Calculated properties

Formula & Case & Functional & Remark & Bader charge of C (ground state) [e] & Bader charge of C (with the core hole, counting its charge) [e] & Adsorbate's gain of Bader electrons with the core hole (which overstates the charge transfer) \\
\hline
hydroxylated anatase TiO2(001), with 4.7 terminal OH per nm² & C atom (bonded to 3 H and C) of intact adsorbed BuPO3H2, coverage 0.78 per nm² & r2SCAN on r2SCAN+rVV10 geometries & the real surface's full reconstruction is left out & 0.11 & -1.09 & 0.07 \\